crystal, symmetry, case, theory, remark, result
the gas-phase reaction CH2C(OH)CHCO → CH2C(O)CHCO + H, -, -, PBE0-D3(BJ), not checked against measurements, reaction enthalpy at 298 K 326.3 kJ/mol; reaction entropy at 298 K and 1 bar 119 J/(mol K)
ZnGaInO4, "P2/m, #10", "cobalt replacing gallium (Co(Ga)), Ga and Zn ordered in rows, charge 0, spin 2, about Cs symmetry, nucleus: O with 1 Co at 1.91 Å, 2 Zn at 1.98 Å and 1 Ga at 2.10 Å, 1.91 Å from the atom with the most spin", r²SCAN on HSE06 geometries, -, quadrupole coupling eQVzz/h of ¹⁷O 2.49 MHz; net spin on the atom (in its Voronoi cell) 0.177 electrons
the intermediate in the aqueous cleavage of the Si-Si bond of Si(OH)3-SiH3 (a cluster model of silicon) by water, -, "6 further explicit waters, in pure water, associative path; at this point: adduct", B3LYP-D4/C-PCM, -, Si-Si distance (bond to the leaving group) 2.367 Å
Pt in place of one Ta atom 0.8 Å below the Si-terminated TaSi2(10-12) surface, -, -, rev-vdW-DF2, this method missed its lab check on pure metals, "substitution energy (Pt taken from solid Pt, Ta returned to solid Ta) 0.12 eV; segregation energy (from the like site 4.2 Å deep, negative if this site is favored) -1.51 eV"
wurtzite GaN with Mg on 4.17% of the cation sites and O on 4.17% of the anion sites, -, "stress-free, one quasi-random Ga46Mg2N46O2 cell", DFT-HSE06, this method missed its lab check, theoretical band gap (counting any defect levels) 3.15 eV
Cu_i in amorphous Y2O3, -, "charge state 0, averaged over the lowest-energy site in each cell", DD-PBE0 on r²SCAN geometries, not checked against measurements; a learned potential made the glass; charge or spin leaves the guest in some cells; the glass settled further in some cells, solution energy (against a free Cu atom) -1.74 eV
"unsupported w-ZnO(10-10) film (P6_3mc, 6 cation layers)", -, "(2×1) surface cell of 34 Å², 3 H2O adsorbed per side", one-shot HSE06 on r²SCAN+rVV10 orbitals and geometries, not checked against measurements; some molecules are loosely bound and turn easily; sensitive to the arrangement of H; the k-mesh can miss a band edge, "electron affinity (from the bulk band edge, mean of both faces) 4.62 eV"
interstitial Cl in amorphous In-Ga-Zn oxide (In:Ga:Zn = 1:4:1), -, "charge -1, as a chloride ion, with Cl bonded to Ga at 2.37 Å, Ga at 2.40 Å, In at 2.93 Å", DFT-r2SCAN, a learned potential made the glass, "highest harmonic wavenumber of the defect's atoms, with the host held 290 cm-1; Bader charge of that Cl -0.66 e"
"the a fault with a vector of about [0.35 -0.38 0.46], which began as the antiphase boundary on (2 3 1) with displacement vector 1/2[1 -1 1] in CsCl-type NiAl", -, -, LAK + Landauer transport, the same calculation in r2SCAN missed its lab check on pure metals' clean boundaries; it slid to another displacement vector as it relaxed, specific resistance 0.255 fΩ m²; mean electron reflection probability 21.0 %; Landauer conductance per area 0.8223 ×10¹⁵ S/m²
bare (111) face of Cu, -, "one impact of a neutral 5 eV H atom, perpendicular impact on a slab at 0 K, lateral offsets of 0.71 and 1.90 Å from two uppermost Cu atoms, depth positive below the highest host atom and negative above", r²SCAN molecular dynamics, "one trajectory, not a mean; leaves out the loss to the electrons, which may be larger", distance from the projectile to its nearest atom (at 0.3 fs) 2.85 Å; distance from the projectile to its nearest atom (at 2.2 fs) 2.24 Å; distance from the projectile to its nearest atom (at 4 fs) 1.65 Å; distance from the projectile to its nearest atom (at 5.8 fs) 1.12 Å; distance from the projectile to its nearest atom (at 6.7 fs) 1.01 Å; distance from the projectile to its nearest atom (at 8 fs) 1.22 Å
"TaF5 adsorbed on Si(100)-(2×1), with one H on each dimer atom", -, "coverage 0.85 per nm², intact", HSE06-D3//r²SCAN+rVV10, "not checked against measurements; counts from the monomer, though the vapour can be largely dimers", adsorption energy (negative if bound) -0.64 eV
coherently strained Pt on Zr(0001), -, -, r²SCAN+rVV10, this method missed its lab check on wetting; the slab's magnetism may be an artefact, "energy per atom to add monolayer 1 from the unstrained bulk metal (negative if it wets) -1.12 eV; energy per atom to add monolayer 2 from the unstrained bulk metal 1.06 eV; energy per atom to add monolayer 3 from the unstrained bulk metal 0.47 eV; change in surface energy from the first monolayer, against the bulk metal -1.97 J/m²; binding energy per atom of the first monolayer against free atoms (positive if bound) 7.22 eV; energy per atom to bury the first monolayer under the substrate's top layer -0.07 eV"
gaseous Fe(dmp)2, -, dmp: 3-dimethylaminopropyl, ωB97M(2)//PBE0-D3(BJ), a ground state's spin is unsure, energy of the triplet relative to the quintet -20.5 kJ/mol
Hf0.5Zr0.5O2/SiO2 on Si(001), -, O atom (bonded to 1 Hf at 2.02 Å and 2 Zr at 2.16 to 2.23 Å; 1.9 Å into the amorphous Hf0.5Zr0.5O2 from the SiO2/Hf0.5Zr0.5O2 interface nearest the channel's lower face) in a stack, r²SCAN ΔSCF on HSE06 geometries, atoms' shifts narrowly missed their lab check; one small model of the interface; includes this model's interface dipole, core-level O 1s binding-energy shift (relative to the mean line inside the amorphous SiO2 on the channel's upper face) -1.85 eV
vapor-phase elimination of atomic Cl from SiHCl2I to give SiHClI, -, -, r²SCAN-D4//ωB97X-D3(BJ), not checked against measurements, bond dissociation energy at 0 K 4.47 eV
gas-phase dissociative ionization e⁻ + AlCl(NMe3) → Al(NMe3)⁺ + Cl + 2 e⁻, -, -, PBE0-D3(BJ)//ωB97X-D3(BJ), not checked against measurements, thermochemical threshold energy at 0 K 9.79 eV
bare Au(111), -, "ordered monolayer of the thiol C12H10S (R-SH → RS* + ½ H2, R = biphenyl-4-yl)", rev-vdW-DF2, "not checked against measurements; without the metal adatoms that real thiolates bind; without the herringbone reconstruction; a small difference, which magnifies errors", "reaction energy per added molecule (on going from 3.43 to 3.92 per nm², negative if favourable) -0.3 eV; reaction energy per added molecule (on going from 3.92 to 4.58 per nm², negative if favourable) -0.3 eV"
the aqueous cleavage of the Sn-O bond of Sn(OH)3-OSn(OH)2CH3 (a cluster model of a tin-oxo resist) by H3PO4, -, "3 further explicit waters, etchant at 1 mol/L, a path on which the metal first binds the new group", ωB97M-V/C-PCM//B3LYP-D4, "this method missed its lab check; includes the metal's uptake of water; the metal may hold too few waters; forms with a further bridge, which can be much lower, were left out", "Gibbs energy of the reactant complex relative to the separated reactants (25 °C) -24.7 kJ/mol; Gibbs energy of the first transition state relative to the separated reactants (Sn-O forms, 25 °C) -27.0 kJ/mol; Gibbs energy of the intermediate relative to the separated reactants (with the bond whole and a new group other than water on the metal, 25 °C) -84.2 kJ/mol; Gibbs energy of the product complex relative to the separated reactants (25 °C) -33.3 kJ/mol"
gas-phase reaction [ZnMeEt]2 → 2 ZnMeEt, -, -, r²SCAN-D4//PBE0-D3(BJ), not checked against measurements; the dimer is a loose pair, dissociation enthalpy at 298 K 23.8 kJ/mol
"Ca,O-codoped wurtzite Al0.67Sc0.33N with 2.08% of the cation sites occupied by Ca and 2.08% of the anion sites by O", -, "unstressed, one Al31Sc16CaN47O SQS, +P to −P along the lowest unconstrained path located, 48 f.u. switched", HSE06 on r²SCAN+rVV10 geometries, not checked against measurements, switching barrier 61.2 meV per formula unit
the reaction SiN(CH3)2* + H* → HN(CH3)2* + Si* on Si-terminated Mo3Si(110), -, -, RPBE//rev-vdW-DF2, not checked against measurements, reaction energy (each species adsorbed separately) -0.43 eV
ordered Hf0.5Zr0.5O2, "P-1, #2", "phosphorus replacing hafnium (P(Hf)), atomically ordered alloy, growth limit most favourable to defect formation, phosphorus and hafnium chemical potentials of 0 and -4.33 eV, respectively, measured from the elements", r²SCAN with HSE06 band edges, not checked against measurements, formation energy with Fermi level at valence band top (charge +1) -0.39 eV; formation energy with Fermi level at valence band top (charge 0) 3.19 eV; formation energy with Fermi level at valence band top (charge -1) 5.94 eV; formation energy with Fermi level in mid gap 2.30 eV
gaseous LuBr⁺, -, "doublet, cation of: lutetium monobromide", ωB97X-D3(BJ), -, Lu-Br distance 2.414 Å
chlorine transfer to the surface (SiH2Cl2* → SiH2Cl* + Cl*) on Si-terminated C54-TiSi2(111) with an initial Ti adatom density of 17.6 nm⁻², -, surface cell area 1.36 nm², harmonic transition-state theory on r²SCAN+rVV10//rev-vdW-DF2, "the same calculation in rev-vdW-DF2 missed its lab check on clean surfaces' barriers; the program warned about an electronic state; an adsorbed state may be short-lived; no saddle, as the path falls straight to the products; may be too fast, as any rise to the separated fragments isn't counted; a reactant or product has no intact minimum; further bonds break past the saddle", "log10 of the backward rate constant in s⁻¹ (300 °C, per site at unit coverages) -23.8"